Crystal & System & Functional & Remark & ²H quadrupolar coupling constant (C_Q) [MHz] & Electric field gradient asymmetry parameter \\
\hline
amorphous InGaZnO4 (cooled at 270 K/ps) & H atom (neighbours Zn at 1.67 Å (which has 4 O), Ga at 1.79 Å (4 O); nearest O at 2.38 and 2.45 Å) at an O vacancy holding two H (charge 0; as two H on metals; the missing O was bonded to 2 In and 2 Zn; nearest metals Zn at 1.8 Å, Zn at 2.0 Å, In at 2.2 Å, Ga at 3.4 Å and Ga at 3.5 Å) & DFT (r2SCAN) & such values missed their lab check, which had only other elements; a learned potential made the glass; includes a lasting rearrangement of the glass & 0.070 & 0.10 \\